Formula; System; Functional; Remark; Result
the reaction SiH3CH3* → SiH2CH3* + H* on Si-terminated tetragonal MoSi2(112) precovered with 4.0 PF3 per nm²; 1.24 nm² cell; rev-vdW-DF2; "this method missed its lab check on clean surfaces' barriers; the surface itself rearranges; the layer rearranges into a lower form than its reference; the layer has a lower arrangement that the search missed; counts from the reactant's rearranged layer; the top may be too high, as its layer is in a higher form than the reactant's; the search may have missed a lower arrangement of the layer; only an estimate, as no saddle converged"; barrier height from the adsorbed reactant to the transition state 0.97 eV
dissociation of acac* to CH3C(O)CHC(CH2)O* + H* on the NiAl(100) surface with Al termination; acac: acetylacetonate; optB88-vdW//rev-vdW-DF2; the same calculation in rev-vdW-DF2 missed its lab check; barrier height from the adsorbed reactant to the transition state 0.78 eV
dissociation of adsorbed (CH3)2NNH2 into CH3N(CH2)NH2* and H* on Ir(111) bearing 1.9 hexafluoroacetylacetonate per nm²; 1.61 nm² cell, hfac: hexafluoroacetylacetonate; r²SCAN+rVV10//rev-vdW-DF2; the same calculation in rev-vdW-DF2 missed its lab check on clean surfaces' barriers; barrier height from the adsorbed reactant to the transition state 0.78 eV
HCN* dissociation to CN* and H* on the Al/Ir-terminated IrAl(110) surface at a preadsorbed Al coverage of 15.6 nm⁻²; slab cell with a surface area of 1.02 nm²; rev-vdW-DF2; this method missed its lab check on clean surfaces' barriers; "barrier height from the adsorbed reactant to the transition state 1.83 eV; E_TS relative to the gas-phase reactant 0.12 eV; E_TS(covered) − E_TS(clean), both relative to the gas phase 0.47 eV"
reaction Ni(CH2CHCH2)(Cp)* → Ni(Cp)* + CH2CHCH2* on Si-terminated NiSi2(111) precovered with 5.2 CH3 per nm²; slab cell with a surface area of 1.15 nm²; r²SCAN+rVV10//rev-vdW-DF2; "the same calculation in rev-vdW-DF2 missed its lab check on clean surfaces' barriers; DFT didn't follow the whole path"; "barrier height from the adsorbed reactant to the transition state 0.74 eV; E_TS relative to the gas-phase reactant -0.18 eV; E_TS(covered) − E_TS(clean), both relative to the gas phase 1.33 eV"
elementary step HCHO* + * → HCO* + H* on Ni2Al3(10-11) with Al termination; -; RPBE//rev-vdW-DF2; the barrier may be too low, as DFT didn't follow the whole path; "barrier height from the adsorbed reactant to the transition state 0.85 eV; E_TS relative to the gas-phase reactant -1.16 eV"
Al(C2H5)3(ads) → Al(C2H5)2(ads) + C2H5(ads) on the Al-terminated (100) surface of RuAl at a CO precoverage of 7.4 nm⁻²; slab cell with a surface area of 1.07 nm²; optB88-vdW//rev-vdW-DF2; "the same calculation in rev-vdW-DF2 missed its lab check on clean surfaces' barriers; the layer rearranges into a lower form than its reference; the barrier may be too high, as the path starts above the reactants' lowest state; the surface itself rearranges; the layer rearranges into a higher form than its reference, and a lower one may exist; an earlier saddle may be higher"; barrier height from the adsorbed reactant to the transition state 0.79 eV
surface reaction SiHCl3_ad → SiHCl2_ad + Cl_ad on Si-terminated WSi2(112) (tetragonal phase) in the presence of 12.9 coadsorbed O per nm²; slab cell with a surface area of 1.24 nm²; rev-vdW-DF2; "this method missed its lab check on clean surfaces' barriers; the surface itself rearranges; may include a further rebuilding of the surface; the barrier may be too low, as DFT didn't follow the whole path"; "barrier height from the adsorbed reactant to the transition state 1.39 eV; reverse reaction barrier with respect to separately adsorbed products 1.88 eV; E_TS relative to the gas-phase reactant 0.88 eV"
dissociation of adsorbed (CH3)2NNH2 into adsorbed CH3N(CH2)NH2 and H on NH-precovered Ru(0001) (9.8 NH per nm²); slab cell with a surface area of 1.02 nm²; r²SCAN+rVV10//rev-vdW-DF2; "the same calculation in rev-vdW-DF2 missed its lab check on clean surfaces' barriers; the layer rearranges into a higher form than its reference, and a lower one may exist"; "barrier height from the adsorbed reactant to the transition state 0.84 eV; E_TS relative to the gas-phase reactant 0.10 eV"
reaction Hf(CH3O)(MeCp)2(CH3)(NH2)* → Hf(CH3O)(MeCp)2(CH3)* + NH2* on Hf/N-terminated HfN(100); -; rev-vdW-DF2; this method missed its lab check; barrier height from the adsorbed reactant to the transition state 1.09 eV
H transfer from adsorbed H2O to the surface, leaving adsorbed OH, on Rh(111) already bearing 1.9 MeCp ligands per square nanometer; slab cell with a surface area of 1.57 nm²; rev-vdW-DF2; this method missed its lab check on clean surfaces' barriers; "barrier height from the adsorbed reactant to the transition state 0.75 eV; reverse reaction barrier with respect to separately adsorbed products 0.84 eV; E_TS relative to the gas-phase reactant 0.33 eV"
elementary step SiHCl3* → SiCl3* + H* on NiSi(111) (Ni/Si termination) precovered with 1.9 ethylcyclopentadienyl (EtCp) per nm²; slab cell with a surface area of 1.54 nm²; r²SCAN+rVV10//rev-vdW-DF2; "the same calculation in rev-vdW-DF2 missed its lab check on clean surfaces' barriers; the saddle is mainly another motion than the bond's breaking"; barrier height from the adsorbed reactant to the transition state 0.30 eV
detachment of acac from BH2 in BH2OC(CH3)(CHC(CH3)(O))* on Mo(111), with both fragments remaining adsorbed; acac: acetylacetonate; rev-vdW-DF2; "this method missed its lab check; a lower, chelated state may have been missed"; barrier height from the adsorbed reactant to the transition state 0.25 eV
SiH3Cl(ads) → SiH3(ads) + Cl(ads) on TaSi2(10-12) (Si termination, Si precoverage 11.8 nm⁻²); slab cell with a surface area of 1.53 nm²; optB88-vdW//rev-vdW-DF2; the same calculation in rev-vdW-DF2 missed its lab check on clean surfaces' barriers; "barrier height from the adsorbed reactant to the transition state 0.49 eV; reverse reaction barrier with respect to separately adsorbed products 1.55 eV; E_TS relative to the gas-phase reactant 0.00 eV"
reaction Al(iPr-amd)(CH3)* → Al(iPr-amd)* + CH3* on Al/Cu-terminated η2-CuAl(001) (axes b < c < a); iPr-amd: N,N'-diisopropylacetamidinate; r²SCAN+rVV10//rev-vdW-DF2; "the same calculation in rev-vdW-DF2 missed its lab check; the barrier may be far too high, as the path may not begin at the reactant's lowest pose"; barrier height from the adsorbed reactant to the transition state 1.20 eV
the reaction TiCl2* → TiCl* + Cl* on Si/Ti-terminated Ti5Si3(0001); -; RPBE//rev-vdW-DF2; the program warned about an electronic state; barrier height from the adsorbed reactant to the transition state 0.38 eV
the reaction ScCp2Cl* → ScCp2* + Cl* on Al/Sc-terminated Al3Sc(111) precovered with 2.5 (Cp) per nm²; 2.03 nm² cell; RPBE//rev-vdW-DF2; "an adsorbed state may be short-lived; the surface itself rearranges"; barrier height from the adsorbed reactant to the transition state 1.28 eV
reaction Ti(N(CH3)2)3(Cp)* → Ti(N(CH3)2)3* + (Cp)* on Si-terminated C54-TiSi2(111) precovered with 4.4 I per nm²; slab cell with a surface area of 1.82 nm²; r²SCAN+rVV10//rev-vdW-DF2; "the same calculation in rev-vdW-DF2 missed its lab check on clean surfaces' barriers; the layer rearranges into a higher form than its reference, and a lower one may exist; only an estimate, as no saddle converged"; "barrier height from the adsorbed reactant to the transition state 1.65 eV; E_TS relative to the gas-phase reactant 1.05 eV"
dissociation of adsorbed Me-amd into CH3NC(CH3)NCH2* and H* on Cu(111); Me-amd: N,N'-dimethylacetamidinate; RPBE//rev-vdW-DF2; -; barrier height from the adsorbed reactant to the transition state 1.39 eV
the reaction SiCl(CH3)3* → SiCl(CH3)2* + CH3* on W(110); -; r²SCAN+rVV10//rev-vdW-DF2; "the same calculation in rev-vdW-DF2 missed its lab check; the path may rise further; a lower path, on which other bonds change too, may exist; only an estimate, as no saddle converged; further bonds break past the saddle"; "barrier height from the adsorbed reactant to the transition state 0.68 eV; E_TS relative to the gas-phase reactant -0.11 eV"
surface reaction CH3N(C)CH(O)CHN(C)CH3_ads → CH3N(C)CHCHO_ads + CH3NC_ads over Co(0001); -; rev-vdW-DF2; this method missed its lab check; barrier height from the adsorbed reactant to the transition state 0.43 eV
elementary step MoCl4* + * → MoCl3* + Cl* on Mo5Si3(110) with Si termination; -; optB88-vdW//rev-vdW-DF2; "the same calculation in rev-vdW-DF2 missed its lab check; a bond is so stretched that an adsorbate may be little more than its pieces; the path may not begin at the reactant's pose; it probably has a faster way to split"; barrier height from the adsorbed reactant to the transition state 0.01 eV
the reaction Si(CH3)3(OC(CH3)(CHC(CH3)(O)))* → Si(CH3)2(OC(CH3)(CHC(CH3)(O)))* + CH3* on Ni(111); -; rev-vdW-DF2; this method missed its lab check; "barrier height from the adsorbed reactant to the transition state 1.08 eV; E_TS relative to the gas-phase reactant -0.85 eV"
SiH2Cl2* → SiHCl2* + H* on the Si-terminated NbSi2(10-12) surface with 7.8 CH3O/nm² preadsorbed; slab cell with a surface area of 1.53 nm²; optB88-vdW//rev-vdW-DF2; "the same calculation in rev-vdW-DF2 missed its lab check on clean surfaces' barriers; the surface itself rearranges; an adsorbed state may be short-lived; it may split as it lands; the saddle has no imaginary mode on a rigid slab; the layer rearranges into a higher form than its reference, and a lower one may exist"; barrier height from the adsorbed reactant to the transition state 1.57 eV
reaction Co(EtCp)2* → Co(EtCp)* + (EtCp)* on Si-terminated CoSi2(111) precovered with 6.1 Co per nm²; slab cell with a surface area of 1.49 nm²; r²SCAN+rVV10//rev-vdW-DF2; "the same calculation in rev-vdW-DF2 missed its lab check on clean surfaces' barriers; may include the slab's own magnetism; the path may rise further; only an estimate, as no saddle converged"; barrier height from the adsorbed reactant to the transition state 1.12 eV
the reaction Ta(NH2)(Cp)* → TaCp(NH)* + H* on N-terminated ε-TaN(10-11); -; RPBE//rev-vdW-DF2; the barrier may be too low, as DFT didn't follow the whole path; barrier height from the adsorbed reactant to the transition state 0.47 eV
decomposition of AlCl3* to AlCl2* + Cl* over aluminum-terminated Al3Ti(110) with preadsorbed fluorine (15.0 atoms/nm²); slab cell with a surface area of 1.4 nm²; r²SCAN+rVV10//rev-vdW-DF2; "the same calculation in rev-vdW-DF2 missed its lab check on clean surfaces' barriers; the surface itself rearranges; the layer rearranges into a lower form than its reference; an adsorbed state may be short-lived; the saddle has no imaginary mode on a rigid slab; counts from the reactant's rearranged layer; may include a further rebuilding of the surface"; barrier height from the adsorbed reactant to the transition state 0.76 eV
bond-breaking step CH3CH(CH3)NC(CH3)NC(CH3)CH3* → CH3CH(CH3)NC(CH3)N* + CH3CCH3* on the Al/Cu-terminated (101) slab of θ-CuAl2; -; RPBE//rev-vdW-DF2; -; "barrier height from the adsorbed reactant to the transition state 0.88 eV; E_TS relative to the gas-phase reactant 0.49 eV"
the reaction CH3C(C)NH2* → CH3C(C)NH* + H* on Pt(111); -; RPBE//rev-vdW-DF2; -; barrier height from the adsorbed reactant to the transition state 0.98 eV
bond scission step RhF3* → RhF2* + F* on the Al/Rh-terminated (110) facet of RhAl at an initial coverage of 3.0 Cl* per nm²; slab cell with a surface area of 1.01 nm²; rev-vdW-DF2; "this method missed its lab check on clean surfaces' barriers; the saddle has no imaginary mode on a rigid slab; the saddle is mainly another motion than the bond's breaking; further bonds break past the saddle"; "barrier height from the adsorbed reactant to the transition state 0.40 eV; reverse reaction barrier with respect to separately adsorbed products 0.73 eV"